DFT results

HSE06 predicts that PdAu5InSb in Amm2 has a formation energy of -0.15 eV atom⁻¹.

PBEsol predicts that the (110) surface of Co2PdAl3 in P4/mmm (4.0 Å film) has a vacuum work function of 4.83 eV.

HSEsol gives the (10-10) surface of Mg2In7 in P-31m (10.3 Å film) (remark: doubtful: it includes the strain energy of another functional's geometry) a γ_surf of 0.61 J m⁻².

TASK gives magnesium-site antimony (SbMg) in MgLaCuP2 in No. 156 (1 of 6 replaced) a computed max. energy gap near EF of 0.343 eV and a computed E_gap (HOMO-LUMO) of 0.000 eV.